gas-phase ion-pair formation e⁻ + B(O)Me → BMe⁺ + O⁻ + e⁻; ωB97M-V//ωB97X-D3(BJ) (remark: not checked against measurements); thermochemical threshold at 0 K: 16.55 eV
the gas-phase dissociative electron attachment e⁻ + AsCl2 → AsCl⁻ + Cl; PBE0-D3(BJ)//ωB97X-D3(BJ) (remark: not checked against measurements); thermochemical threshold at 0 K: 1.96 eV